Calculated properties

| formula | space group | system | method | remark | result |
|---|---|---|---|---|---|
| α-Al2O3 | R-3c | Pb on Al's site, in the growth that favours it most, with chemical potentials relative to the elements of -1.39 eV for Pb and -6.62 eV for Al | r2SCAN with HSE06 band edges | not checked against measurements | formation energy with Fermi level at valence band top (charge +1) 0.08 eV; formation energy with Fermi level at valence band top (charge 0) 4.18 eV; formation energy with Fermi level at valence band top (charge -1) 8.61 eV; formation energy with Fermi level in mid gap 4.13 eV |
| exchange reaction H₄SiO₄ + [AsO₂(OH)₂]⁻ ⇌ H₂O + [AsO₂(H₃SiO₄)(OH)]⁻ in aq. solution | - | ligand, in any protonation state: silicate | DLPNO-CCSD(T)/CBS//B3LYP-D4 plus ωB97M-V/SMD solvation with no outer waters | not checked against measurements, and ωB97M-V/SMD's mean absolute error on binding constants is 8.1 log units | log10 of the equilibrium constant at 25 °C -0.5 |
| gas-phase dissociation CoMe(CO) → CoMe + CO | - | - | PBE0-D3(BJ)//ωB97X-D3(BJ) | not checked against measurements | bond dissociation energy at 0 K 1.53 eV |
| silicon (100)-(2×1) with a single fluorine on each dimer atom | - | etch step F2(g) → F (on a further Si) + F (on its neighbour Si and the site's own Ge), with the surface's Si-Ge (the named bond) parted (the first reaction of F2 near the Ge-Si back bond of (*Si)2(*SiF)GeF; Ge in place of the reacting Si atom), 1.18 nm² cell | RPBE//r2SCAN+rVV10 | not checked against measurements | adsorption energy before reaction (negative if bound) 0.25 eV; reaction energy (from the separated reactants to the product) -4.64 eV |
| reaction As(O)H₂⁺(g) → AsH₂⁺(g) + O(g) | - | - | ωB97M-V//ωB97X-D3(BJ) | not checked against measurements | dissociation energy at 0 K 3.43 eV |
| AlMe3 adsorbed on hydroxylated monoclinic HfO2(-111), with 2.3 terminal OH and 2.3 bridging OH per nm² | - | coverage 0.76 per nm², intact | HSE06-D3//r2SCAN+rVV10 | not checked against measurements; counts from the monomer, though the vapour can be largely dimers | adsorption energy (negative if bound) -2.23 eV |
| Ru(0001) with one hcp-bound O atom per four top-layer Ru atoms (2×2 periodicity) | - | surface Ru atom (bonded to H and 9 Ru, and to Si of the adsorbate; 1.1 Å below the adsorbate-free surface's top heavy atom) beside reacted SiH2(NMe2)2 (split into C4H12N2Si (on O and Ru) and 2 × H (on Ru)), coverage 0.99 per nm² | r2SCAN on r2SCAN+rVV10 geometries | other products may be lower | Bader charge of Ru (ground state) -0.19 e; Bader charge of Ru (with the core hole, counting its charge) -0.47 e |
| bare AlN(10-10) | - | surface N atom (bonded to 3 Al, and to W of the adsorbate; 0.1 Å above the adsorbate-free surface's top heavy atom) beside intact adsorbed WF6, coverage 1.08 per nm² | PBEsol ΔSCF on r2SCAN+rVV10 geometries | its lab check passed, but had no case like this; partly dissociated, with a bond stretched by over 18%; at best metastable, as a reacted form is lower; less sure, as electrons probably drifted into a level that the hole pulls down | core-level N 1s binding energy (from the vacuum level of the adsorbate-free surface, calibrated to one measured line) 402.94 eV; core-level N 1s binding-energy shift (relative to the substrate's own line) 1.58 eV |